Calculations on SrHf3N4 [P6_3/mmc, No. 194] with r2SCAN yield a shear modulus μ of 146 GPa and an elastic modulus (E) of 357 GPa.
Calculations on β-tantalum oxide nitride with r2SCAN+rVV10 yield a shear modulus μ of 144 GPa and an elastic modulus (E) of 372 GPa.
With r2SCAN, we obtain for Mn6Co5Ge [Cmmm, No. 65] a shear modulus μ of 100 GPa and an elastic modulus (E) of 227 GPa.
Calculations on SrNi10Sb6 [Pnma, No. 62] with r2SCAN yield a shear modulus μ of 31 GPa and an elastic modulus (E) of 85 GPa.